formula, symmetry, method, mean distance from the P site to its 8 nearest neighbours [Å]
SnPSe2, "P21/m, #11", DFT (PBEsol), 2.918